Computed values

compound & space group & method & states at the Fermi level [per eV per atom] \\
\hline
monoclinic Ga2 Ge4 Sr3 & C2/m & DFT (r2SCAN) & 0.41 \\